{"formula": "c-BN", "case": "C-on-B substitution neighboring a S-on-N substitution, charge +1, spin 1/2, about C3v symmetry, nucleus: N with 4 B at 1.54 to 1.56 Å, 3.68 Å from the atom with the most spin, mean of 3 alike", "xc": "PBEsol on HSE06 geometries", "a_iso(¹⁴N) [MHz]": 7.30, "¹⁴N anisotropic hyperfine constant b (A∥ = a + 2b) [MHz]": 0.22, "quadrupolar coupling constant CQ for nitrogen-14 [MHz]": -0.13, "Voronoi spin population of the atom [electrons]": 0.005}
{"formula": "wurtzite AlN", "sg": "P63mc", "case": "Y on Al's site next to a vacancy of Al, charge -2, spin 1/2, about Cs symmetry, nucleus: N with 4 Al at 1.88 to 1.91 Å, 2.88 Å from the atom with the most spin, mean of 2 alike", "xc": "DD-PBE0 on HSE06 geometries", "a_iso(¹⁴N) [MHz]": 3.56, "¹⁴N anisotropic hyperfine constant b (A∥ = a + 2b) [MHz]": 1.77, "quadrupolar coupling constant CQ for nitrogen-14 [MHz]": -0.07, "Voronoi spin population of the atom [electrons]": 0.029}
{"formula": "GaN", "case": "Ge-on-Ga substitution neighboring a Mn-on-Ga substitution, charge 0, spin 5/2, about C1 symmetry, nucleus: N with 1 Ge at 1.83 Å, 2 Ga at 1.94 to 1.95 Å and 1 Mn at 2.11 Å, 2.11 Å from the atom with the most spin", "xc": "DD-PBE0 on HSE06 geometries", "a_iso(¹⁴N) [MHz]": 1.46, "¹⁴N anisotropic hyperfine constant b (A∥ = a + 2b) [MHz]": 0.38, "quadrupolar coupling constant CQ for nitrogen-14 [MHz]": -1.92, "Voronoi spin population of the atom [electrons]": 0.063}
{"formula": "beta-Si₃N₄", "sg": "P6₃/m, hexagonal", "case": "Ge-on-Si substitution neighboring a Ge-on-Si substitution, charge -1, spin 1/2, about C1 symmetry, nucleus: N with 2 Si at 1.65 to 1.68 Å and 1 Ge at 1.91 Å, 1.91 Å from the atom with the most spin", "xc": "DD-PBE0 on HSE06 geometries", "remark": "this charge is never the stable one", "a_iso(¹⁴N) [MHz]": 86.9, "¹⁴N anisotropic hyperfine constant b (A∥ = a + 2b) [MHz]": 7.07, "quadrupolar coupling constant CQ for nitrogen-14 [MHz]": -1.89, "Voronoi spin population of the atom [electrons]": 0.162}